Calculated properties

Q: What does r²SCAN give for Mg2Be4SeTe5 (space group Cm) (at a pressure of 3 GPa) (remark: doubtful)?
A: The hole effective mass m_h* harmonically averaged over directions is 0.392 m0.

Task: estimate the SCAN result for InAl2Cu4BS8 (space group C2) (-1% biaxial strain parallel to (001)).
Answer: hole effective mass m_h* harmonically averaged over directions 0.929 m0

Q: What does r²SCAN give for SnAlAgS4 (space group C2)?
A: The hole effective mass m_h* harmonically averaged over directions is 1.373 m0.

Q: What does GGA-PBEsol give for Al4CdP4S (space group R3m)?
A: The hole effective mass m_h* harmonically averaged over directions is 0.409 m0.

Task: estimate the LDA result for C8H6N2O2Se4 (space group P-1) (+1.6% (100) biaxial strain, out-of-plane dimension fixed).
Answer: hole effective mass m_h* harmonically averaged over directions 0.507 m0

Q: What does r²SCAN give for GaInLiNaS4 (space group P1) (remark: doubtful)?
A: The hole effective mass m_h* harmonically averaged over directions is 1.660 m0.

Q: What does rSCAN give for sodium azide (NaN3) (space group R-3m)?
A: The hole effective mass m_h* harmonically averaged over directions is 2.196 m0.

Task: estimate the r2SCAN+D3(BJ) result for CBrN (space group I4mm) (remark: doubtful).
Answer: hole effective mass m_h* harmonically averaged over directions 1.573 m0

Q: What does GGA-PBEsol give for Ca3SrPo4 (space group Pm-3m) (+1.5% biaxial strain parallel to (110))?
A: The hole effective mass m_h* harmonically averaged over directions is 0.217 m0, the median of the optical transition energies is 4.103 eV, the energy relative to the unstrained structure is 3.021 meV per atom and the direction-averaged in-plane stress σ_ip (positive for tension) is 0.962 GPa.

Q: What does r²SCAN give for germanium(IV) selenide (GeSe2) (space group Fdd2) (shear strain of +1.8% between the [100] and [010] directions)?
A: The hole effective mass m_h* harmonically averaged over directions is 3.409 m0, the energy relative to the unstrained structure is 0.436 meV per atom and the shear stress is 0.246 GPa.

Task: estimate the non-SCC DFTB+LJ (tight binding) result for C18H12F4 (space group P-1) (uniaxial [010] strain of -2%) (remark: doubtful).
Answer: hole effective mass m_h* harmonically averaged over directions 3.962 m0

Q: What does r²SCAN give for Cu2BeGeS4 (space group Ama2)?
A: The hole effective mass m_h* harmonically averaged over directions is 0.505 m0, the median of the optical transition energies is 5.296 eV and the relative energy E_rel (reference: I-4 ordering) is 31.26 meV per atom.